- MnNi5AlGa [Fmm2, no. 42]: DFT (PBEsol) DOS within ~0.4 eV of E_F 0.761 states/eV per atom, degree of spin polarisation around E_F 9.35 %, maximum local spin moment 3.267 Bohr magnetons, formation energy referenced to the I4/mmm phases of MnNi5Ga2 and MnNi5Al2 -5.280 meV per atom
- Ti5WZn2 [I4/mmm, no. 139]: SG4 DOS within ~0.4 eV of E_F 1.309 states/eV per atom